BEEF-vdW gives MoTaW$_{8}$ [P-1, triclinic] a D(E) averaged from about 0.2 eV below to about 0.2 eV above E$_{F}$ of 0.402 states/eV per atom.

hybrid DFT (HSE06) gives Al$_{4}$LaTi$_{5}$ [P4/mmm, tetragonal] a D(E) averaged from about 0.2 eV below to about 0.2 eV above E$_{F}$ of 0.640 states/eV per atom.

DFT (PBEsol) gives AlAuSr$_{2}$ [Amm2, orthorhombic] a D(E) averaged from about 0.2 eV below to about 0.2 eV above E$_{F}$ of 0.826 states/eV per atom, an average Fermi velocity of 3.688 10⁵ m/s, a Hill shear modulus of 11.36 GPa, a Hill-averaged Young's modulus of 30.68 GPa, a direction-averaged Drude plasma frequency of 3.839 eV and a (ρλ)_avg over directions of 16.68 10⁻¹⁶ Ω m².

hybrid DFT (HSE06) gives Sc2HfVO [P4/mmm] (on the lattice of Sc2HfNbO) a D(E) averaged from about 0.2 eV below to about 0.2 eV above E$_{F}$ of 0.507 states/eV per atom, a spin polarization around the Fermi energy of -38.60 % and a largest local spin magnetic moment μ$_{spin}$ of 2.748 μB.

DFT (LDA) predicts that MoCu2Ni [P4/mmm] has a D(E) averaged from about 0.2 eV below to about 0.2 eV above E$_{F}$ of 1.526 states/eV per atom and an average Fermi velocity of 2.415 10⁵ m/s.

AM05 gives Al$_{4}$As$_{3}$N [Amm2, orthorhombic] (+3% (010) biaxial strain, out-of-plane dimension fixed) (remark: doubtful: the average over energy may be far from the value at the Fermi level itself, and can even change the other way) a D(E) averaged from about 0.2 eV below to about 0.2 eV above E$_{F}$ of 0.119 states/eV per atom.

MN12-L gives GaGeY$_{2}$ [Amm2, orthorhombic] a D(E) averaged from about 0.2 eV below to about 0.2 eV above E$_{F}$ of 0.666 states/eV per atom and an average Fermi velocity of 3.325 10⁵ m/s.

optB86b-vdW predicts that Mn2NiSi [P4/mmm] has a D(E) averaged from about 0.2 eV below to about 0.2 eV above E$_{F}$ of 0.924 states/eV per atom, an average Fermi velocity of 2.268 10⁵ m/s, a spin polarization around the Fermi energy of 2.21 % and a largest local spin magnetic moment μ$_{spin}$ of 1.810 μB.

optPBE-vdW gives Al$_{4}$Ge$_{2}$LaPt [R-3m, rhombohedral] a D(E) averaged from about 0.2 eV below to about 0.2 eV above E$_{F}$ of 0.230 states/eV per atom.

optB88-vdW gives Sn3SiGe4 [Amm2] (-0.5% biaxial strain in the (100) plane) a D(E) averaged from about 0.2 eV below to about 0.2 eV above E$_{F}$ of 0.080 states/eV per atom.

DFT (r2SCAN) predicts that PdTi$_{8}$ [I4/mmm, tetragonal] has a D(E) averaged from about 0.2 eV below to about 0.2 eV above E$_{F}$ of 1.691 states/eV per atom.

r2SCAN-L gives CaPPd$_{2}$Si [I4mm, tetragonal] (with the lattice vectors of CaPd$_{2}$PAs) a D(E) averaged from about 0.2 eV below to about 0.2 eV above E$_{F}$ of 0.451 states/eV per atom.